Calculated properties

We ran transition-state theory on HSE06-D3(BJ)//r2SCAN+rVV10 on the etch step (*Si)(*SiH)2Si(OH) + HF(g) → (*Si)(*SiH)SiF(OH) + *SiH2 (HF breaking the Si-Si chain bond) on Si(110) surface with each topmost Si atom bonded to one H atom (computational cell spanning 1.25 nm² in the surface plane) (remark: r2SCAN+rVV10 missed its lab check on barriers) and found that its log10 of the rate of crossing the barrier in s⁻¹ (from the gas at 1 Torr, per free site, 25 °C) is -23.7, its log10 of the rate of crossing the barrier in s⁻¹ (from the gas at 1 Torr, per free site, 250 °C) is -12.4, its log10 of the rate of crossing the barrier in s⁻¹ (from the gas at 1 Torr, per free site, 600 °C) is -6.3, its log10 of the rate constant of crossing the barrier in s⁻¹ (from the adsorbed state, 25 °C) is -20.8, its log10 of the rate constant of crossing the barrier in s⁻¹ (from the adsorbed state, 250 °C) is -6.8 and its log10 of the rate constant of crossing the barrier in s⁻¹ (from the adsorbed state, 600 °C) is 0.7.

We ran transition-state theory on rev-vdW-DF2//r2SCAN+rVV10 on the etch step (*O)2SiCl2 + Cl2(g) → (*O)SiCl3 + *OCl (Cl2 breaking the Si-O back bond) on α-quartz SiO2(0001) with a silanol number of 9.7 OH/nm² (all geminal) (computational cell spanning 1.44 nm² in the surface plane) (remark: r2SCAN+rVV10 missed its lab check on barriers; a lower path may exist) and found that its log10 of the rate of crossing the barrier in s⁻¹ (from the gas at 1 Torr, per free site, 25 °C) is -35.6, its log10 of the rate of crossing the barrier in s⁻¹ (from the gas at 1 Torr, per free site, 250 °C) is -19.6, its log10 of the rate of crossing the barrier in s⁻¹ (from the gas at 1 Torr, per free site, 600 °C) is -10.9, its log10 of the rate constant of crossing the barrier in s⁻¹ (from the adsorbed state, 25 °C) is -29.7, its log10 of the rate constant of crossing the barrier in s⁻¹ (from the adsorbed state, 250 °C) is -12.2 and its log10 of the rate constant of crossing the barrier in s⁻¹ (from the adsorbed state, 600 °C) is -2.8.